First-principles data

compound	symmetry	case	functional	remark	result
CdSiN2	I-42d	at 4 GPa	PET-OMAD-S+D3(BJ) (machine-learned potential)	without LO-TO splitting	top optical phonon 921 cm⁻¹
ScCuOTe	P4/nmm, No. 129	-	HSE06	-	energy of formation -1.87 eV per atom
ordered Cd0.5Hg0.5Sn0.5Ge0.5As2	I-4, No. 82	-	LDA	-	density of states within about 0.4 eV of the Fermi level 0.173 states/eV per atom; highest zone-centre vibration of the computed cell 258.8 cm⁻¹; energy of mixing from Cd2SnGeAs4 and Hg2SnGeAs4 in the I-42m structure 0.472 meV/atom
Rb4RhO4	C2/m, No. 12	-	r²SCAN	-	volume 21.1 Å³ per atom
InCu	P63/mmc	-	r²SCAN	-	density of states within about 0.2 eV of the Fermi level 0.426 states/eV per atom; mean Fermi velocity 10.63 10⁵ m/s
Hf3S5Te	P3m1, No. 156	-	LDA	-	density of states within about 0.2 eV of the Fermi level 0.199 states/eV per atom
Sc2C3N6	C2/m, No. 12	-	GGA-PBEsol	-	transverse speed of sound in a polycrystal 4.419 km/s; elastic Debye temperature 666.6 K
Cs2InCl5	I4mm, No. 107	-	r2SCAN+D4	-	mean electron mass 0.66 electron masses